Simulation summary

r2SCAN run on O4Sn2Ti (#135), uniaxial strain ε = -3% along [110] finished: volume = 15.2 Å³/atom
r2SCAN run on AlC2Fe6Sn (#225) finished: magnetic moment = 1.14 μB/atom